DFT results

Calculations on a hafnium atom occupying an yttrium lattice site in hexagonal YPtP (space group P$\bar{6}$m2, No. 187) (site fraction 1/12) with rMS-RPBEl yield a density of electronic states g(E) within roughly 0.4 eV on either side of the Fermi level of 0.362 states/eV per atom.